* Al1 N4 Na1 Si2 (space group Pc, No. 7): r²SCAN magnetic moment per atom 0.00 μB per atom
* calcium iridium boride Ca<sub>2</sub>Ir<sub>9</sub>B<sub>6</sub> (space group R-3m, No. 166): r²SCAN atomic volume 13.8 Å3/atom
* Tb3Pd3Sb4 (space group I-43d): r²SCAN (remark: 4f levels left out) calculated VBM–CBM gap 0.00 eV
* cesium thallium titanium oxide CsTlTi<sub>2</sub>O<sub>5</sub> (space group Cm, No. 8): HSEsol formation enthalpy -2.60 eV atom⁻¹
* Ho<sub>3</sub>Mg<sub>3</sub>RhAu<sub>2</sub> intermetallic (space group P-62m, No. 189): r²SCAN (remark: 4f moments left out) magnetic moment per atom 0.00 μB per atom
* FeMoO4 (space group Cmcm): r2SCAN+U calculated smallest direct band-gap energy E<sub>g</sub>,dir 2.28 eV
* sodium cobalt oxide Na<sub>4</sub>CoO<sub>4</sub> (space group P-42<sub>1</sub>c, No. 114): GGA-PBE atomic volume 13.7 Å3/atom
* Li2Gd (space group Fd-3m): GGA-PBE magnetic moment per atom 0.00 μB per atom
* Fe2 K3 O8 Si2 (space group P-4, No. 81): GGA-PBE atomic volume 16.1 Å3/atom
* silver molybdenum fluoride AgMoF<sub>6</sub> (space group P-1, No. 2): r2SCAN+U atomic volume 15.5 Å3/atom
* As2 K2 S6 Sn1 (space group P-3, No. 147): GGA-PBE crystallographic density D<sub>x</sub> 3.03 g/cm^3, energy above the convex hull of competing phases -14 meV atom⁻¹, E<sub>coh</sub> 3.27 eV atom⁻¹ [experiment: As2 K2 S6 Sn1 (phase not stated): density 3.18 g/cm³ (calculated from X-ray cell)]
* potassium bismuth hafnium sulfide KBiHfS<sub>4</sub> (space group Pmm2, No. 25): r2SCAN+rVV10 crystallographic density D<sub>x</sub> 4.63 g/cm^3, energy above the convex hull of competing phases 18 meV atom⁻¹, E<sub>coh</sub> 4.51 eV atom⁻¹
* I3 S1 Sb1 Te5 (space group P2<sub>1</sub>/m, No. 11): r2SCAN+D4 formation enthalpy -0.09 eV atom⁻¹
* Ti<sub>2</sub>Ni<sub>3</sub>Sn<sub>2</sub> intermetallic (space group P-4m2, No. 115): GGA-PBE atomic volume 15.8 Å3/atom
* As3 Li4 O20 V5 (space group Pm, No. 6): r2SCAN+U atomic volume 12.1 Å3/atom
* scandium aluminum carbide Sc<sub>3</sub>AlC<sub>4</sub> (space group Immm, No. 71): r²SCAN elastic shear modulus 136 GPa, Young's modulus 323 GPa